Hf–O bond cleavage by F⁻ in the hafnium silicate cluster model HfF3-OSi(OH)3 in aqueous solution, 3 further explicit waters, etchant at 1 mol/L, a path on which the metal first binds the new group / ωB97M-V/SMD//B3LYP-D4 (remark: this method missed its lab check; the change with temperature is unreliable; rough, as its top isn't a saddle; the metal has fewer neighbors than in many solids, so may react far more easily than its film; the metal may hold too few waters; ωB97M-V's barriers on metals are below measured ones; forms with a further bridge, which can be much lower, were left out) / maximum Gibbs energy rise from the reactants or any minimum to a later transition state at 80 °C 60.1 kJ mol⁻¹ / per-bond log10 TST rate (rate in s⁻¹) for 1 M etchant at T = 80 °C 4.0
aqueous-phase reaction GeH(GeH3)(SiH3)-GeH3 + HF2⁻ (Ge–Ge cleavage, SiGe cluster model), 3 further explicit waters, etchant at 1 mol/L, direct path with no adduct / ωB97M-V/SMD//B3LYP-D4 (remark: this method missed its lab check; the change with temperature is unreliable; ωB97M-V's barriers for Ge and SiGe are far above those from measured etch rates) / maximum Gibbs energy rise from the reactants or any minimum to a later transition state at 80 °C 157.0 kJ mol⁻¹ / per-bond log10 TST rate (rate in s⁻¹) for 1 M etchant at T = 80 °C -10.4
the aqueous cleavage of the Si-Cl bond of Si(OSiH3)2(OH)-Cl (a cluster model of SiO2 with leftover Cl) by water, 3 further explicit waters, in pure water, associative path / ωB97M-V/SMD//B3LYP-D4 (remark: this method missed its lab check; the change with temperature is unreliable) / maximum Gibbs energy rise from the reactants or any minimum to a later transition state at 80 °C 51.0 kJ mol⁻¹ / log10 of the per-bond transition state theory rate in s⁻¹ at 80 °C in pure H2O 5.3 / maximum Gibbs energy rise from the reactants or any minimum to a later transition state at 160 °C 64.3 kJ mol⁻¹ / log10 of the per-bond transition state theory rate in s⁻¹ at 160 °C in pure H2O 5.2
aqueous cleavage of the Ga-O bond of Ga(OH)2(H2O)-OSn(OH)3 (a cluster model of an oxide of In, Ga, Zn or Sn, such as IGZO or ITO) by H2O2 (keeping its O-O bond), 3 further explicit waters, etchant at 1 mol/L, a path on which the metal first binds the new group / ωB97M-V/SMD//B3LYP-D4 (remark: this method missed its lab check; the change with temperature is unreliable; the metal has fewer neighbors than in many solids, so may react far more easily than its film; the metal may hold too few waters; ωB97M-V's barriers on metals are below measured ones; forms with a further bridge, which can be much lower, were left out) / maximum Gibbs energy rise from the reactants or any minimum to a later transition state at 80 °C 60.0 kJ mol⁻¹ / per-bond log10 TST rate (rate in s⁻¹) for 1 M etchant at T = 80 °C 4.0
aqueous cleavage of the Ge-Ge bond of GeH2(GeH3)-GeH3 (a cluster model of germanium) by water (helped by F⁻), 3 further explicit waters, etchant at 1 mol/L, direct path with no adduct / ωB97M-V/SMD//B3LYP-D4 (remark: this method missed its lab check; the change with temperature is unreliable; ωB97M-V's barriers for Ge and SiGe are far above those from measured etch rates) / maximum Gibbs energy rise from the reactants or any minimum to a later transition state at 80 °C 161.0 kJ mol⁻¹ / per-bond log10 TST rate (rate in s⁻¹) for 1 M etchant at T = 80 °C -10.9
the aqueous cleavage of the Si-C bond of SiF3-CH(SiH3)2 (a cluster model of SiC or SiCO) by acid hydrolysis with H3O⁺, 3 further explicit waters, etchant at 1 mol/L, associative path / ωB97M-V/SMD//B3LYP-D4 (remark: this method missed its lab check; the change with temperature is unreliable; probably too high, as the hydronium must stay beside the bond) / maximum Gibbs energy rise from the reactants or any minimum to a later transition state at 80 °C 199.7 kJ mol⁻¹ / per-bond log10 TST rate (rate in s⁻¹) for 1 M etchant at T = 80 °C -16.7 / maximum Gibbs energy rise from the reactants or any minimum to a later transition state at 160 °C 217.9 kJ mol⁻¹ / per-bond log10 TST rate (rate in s⁻¹) for 1 M etchant at T = 160 °C -13.3
the aqueous cleavage of the Si-H bond of Si(SiH3)(PH2)(OH)-H (a cluster model of silicon with phosphorus) by OH⁻, 3 further explicit waters, etchant at 1 mol/L, associative path / ωB97M-V/SMD//B3LYP-D4 (remark: this method missed its lab check; the change with temperature is unreliable) / maximum Gibbs energy rise from the reactants or any minimum to a later transition state at 80 °C 54.9 kJ mol⁻¹ / per-bond log10 TST rate (rate in s⁻¹) for 1 M etchant at T = 80 °C 4.7
aqueous oxidation of the Ge-Ge bond of GeH2(GeH3)-GeH3 (a cluster model of germanium) by peracetic acid with HF, 3 further explicit waters, etchant at 1 mol/L, its parts already together, one-step oxidation / ωB97M-V/SMD//B3LYP-D4 (remark: this method missed its lab check; the change with temperature is unreliable; B3LYP-D4 and ωB97M-V disagree, so the saddle may be misplaced; probably too high, as this functional overestimates saddles with a long O-O bond; ωB97M-V's barriers for Ge and SiGe are far above those from measured etch rates) / maximum Gibbs energy rise from the reactants or any minimum to a later transition state at 80 °C 163.8 kJ mol⁻¹ / log10 k (Eyring, per bond, k in s⁻¹, 80 °C, 1 M preassociated etchant) -11.4
Ge–Si bond cleavage in Ge(SiH3)2(OH)-SiH3 (a cluster model of SiGe) by F⁻ in aqueous solution, 3 further explicit waters, etchant at 1 mol/L, associative path / ωB97M-V/SMD//B3LYP-D4 (remark: this method missed its lab check; the change with temperature is unreliable; ωB97M-V's barriers for Ge and SiGe are far above those from measured etch rates) / maximum Gibbs energy rise from the reactants or any minimum to a later transition state at 80 °C 153.0 kJ mol⁻¹ / per-bond log10 TST rate (rate in s⁻¹) for 1 M etchant at T = 80 °C -9.8
wet-etch step in which aqueous HF2⁻ breaks the Ge-Sn bond of the GeSn cluster model GeF3-SnH3, 3 further explicit waters, etchant at 1 mol/L, associative path / ωB97M-V/SMD//B3LYP-D4 (remark: this method missed its lab check; the change with temperature is unreliable; B3LYP-D4 and ωB97M-V disagree, so the saddle may be misplaced) / maximum Gibbs energy rise from the reactants or any minimum to a later transition state at 80 °C 126.4 kJ mol⁻¹ / per-bond log10 TST rate (rate in s⁻¹) for 1 M etchant at T = 80 °C -5.8
Si-O bond breaking by aqueous F⁻/NH4⁺ etchant in the Si(OSiH3)2(CH3)-OSiH3 cluster model of low-k carbon-doped oxide, 3 further explicit waters, etchant at 1 mol/L, its parts already together, associative path / ωB97M-V/SMD//B3LYP-D4 (remark: this method missed its lab check; the change with temperature is unreliable) / maximum Gibbs energy rise from the reactants or any minimum to a later transition state at 80 °C 87.5 kJ mol⁻¹ / log10 k (Eyring, per bond, k in s⁻¹, 80 °C, 1 M preassociated etchant) -0.1